Computed values

| Formula | Space group | Case | Theory | Remark | Result | experimental value |
|---|---|---|---|---|---|---|
| Cu7 Ni1 | Cmmm, orthorhombic | - | revPBE | - | calculated Eg 0.00 eV | - |
| Ga1 Nb1 O6 Pb2 | Amm2, orthorhombic | - | DFT-PBE | - | volume 13.4 Å³ per atom | - |
| Cd1 Co1 F4 | Cmmm, orthorhombic | - | DFT-PBEsol | - | bulk elastic modulus 102 GPa | - |
| C1 Ge1 Si14 | P3m1, trigonal | -0.8% strain applied along the [11-20] axis | DFT-PBEsol | - | ⟨ε⊥⟩ 0.195 % | - |
| Mg1 O4 Sn1 Zn2 | P-42m, tetragonal | +0.8% strain applied along the [001] axis | mBJ | doubtful | directional harmonic mean hole mass ⟨1/mh*⟩⁻¹ 2.006 m0 | - |
| rutile-type RuO2 | - | P = 9 GPa | DFT-PBEsol | without LO-TO splitting | highest phonon wavenumber at q = 0 (without LO–TO splitting) 761 cm-1 | RuO2 (rutile, P42/mnm) at ambient pressure: highest zone-centre phonon 716 cm⁻¹ (single crystal, B2g, highest of Raman-active modes only, Raman scattering) |
| Cl2 Li5 N1 | R-3m, rhombohedral | -0.75% strain applied along the [1-100] axis | DFT (r2SCAN) | without LO-TO splitting | highest phonon wavenumber at q = 0 (without LO–TO splitting) 666 cm-1 | - |
| γ-Ca2SiO4 | - | biaxially strained by -2% in the (100) plane | DFT-PBEsol | - | directional harmonic mean hole mass ⟨1/mh*⟩⁻¹ 3.362 m0; energy relative to the unstrained structure 6.253 meV/atom; avg. in-plane stress (+ = tension) -3.492 GPa | - |
| As4 Mg3 Y2 | P-43m, cubic | (001) in-plane biaxial strain of +1.5%, no out-of-plane cell relaxation | DFT (LDA) | - | calculated Eg 1.23 eV | - |
| Al2 As5 Ga2 In1 | Cm, monoclinic | - | DFT-PBE | - | electron band mass 0.04 m0 | - |
| Ag1 F6 Na2 Sc1 | Fm-3m, cubic | - | DFT-PBEsol | - | calculated Eg 1.83 eV | - |
| Ga3AlSb4 | Pmm2 | - | DFT (LDA) | - | volume 28.0 Å³ per atom | - |
| quartz (SiO2) | P3221, trigonal | - | DFT (LDA) | - | static εr 4.7 | static permittivity 4.68 (quartz, single crystal) |
| ScTaP2 | P-3m1 | +1% biaxial strain in the (0001) plane | DFT-PBEsol | - | lattice parameter along the a axis 3.641 angstrom; c 11.95 angstrom; volumetric mass density 6.965 g/cc; ⟨dNN⟩ 2.538 angstrom; d_min(Sc–first shell) 2.570 angstrom; distance from Sc to its farthest first-shell neighbor 2.687 angstrom | - |
| Mg3Zn5O8 | Pm | Pm order with 46% unlike pairs | SevenNet-l3i5 (machine-learned potential) | - | volume 12.3 Å³ per atom | - |
| Cr1 La1 O3 | Pnma, orthorhombic | - | DFT-PBE | not the ground state | volumetric mass density 6.589 g/cc; ⟨dNN⟩ 2.084 angstrom; lattice parameter along the a axis 5.558 angstrom; lattice parameter b 7.829 angstrom; c 5.535 angstrom; ⟨d⟩ from the La site to its 8 NNs 2.582 angstrom | density 6770 kg/m³, or 6.77 g/cm³ (298 K, theoretical density from lattice constants), a = 3.874 Å (perovskite, on the paper's own axes) |
| Hf1 O5 W1 | C2/m, monoclinic | Cm ordering, 71% unlike pairs | DFT (r2SCAN) | doubtful: it includes the strain energy of another functional's geometry | energy relative to the ordered Pm structure -41.99 meV/atom | - |
| Ni2GeSi | Pmm2 | +2% uniaxial strain along [100], other dimensions held | DFT (r2SCAN) | - | N(E) within ~0.2 eV of EF 0.292 states/eV per atom; average vF 6.134 10⁵ m/s | - |
| Co1 Mn1 Ni1 | P3m1, trigonal | biaxially strained by -1.5% in the (0001) plane | DFT-PBEsol | - | lattice parameter along the a axis 2.394 angstrom; c 6.018 angstrom; volumetric mass density 9.595 g/cc; ⟨dNN⟩ 2.376 angstrom; d_min(Co–first shell) 2.367 angstrom; distance from Co to its farthest first-shell neighbor 2.480 angstrom | - |
| B1 BeO | - | - | PBE0 | - | calculated direct gap Eg,dir 11.08 eV | BeO (P63mc): band gap 10.5 eV (300 K, average over anisotropy) |
| InGaAlN3 | P3m1 | +1.2% uniaxial strain along [11-20] | DFT-PBEsol | - | volume 12.4 Å³ per atom | - |
| Al2 As1 In6 N7 | Cm, monoclinic | - | RPBE | - | N(E) within ~0.4 eV of EF 0.058 states/eV per atom | - |
| Y4Sc3GaN8 | P2/m | - | PET-OMat-S (machine-learned potential) | without LO-TO splitting | highest phonon wavenumber at q = 0 (without LO–TO splitting) 588 cm-1 | - |
| spinel MgGa2O4 | Fd-3m, cubic | - | DFT-PBEsol | - | lattice parameter along the a axis 8.363 angstrom; volumetric mass density 5.173 g/cc; ⟨dNN⟩ 1.980 angstrom | a = 8.28 Å (partly inverse spinel, inversion parameter 0.33), density 5.298 g/cm³ (spinel, X-ray density) |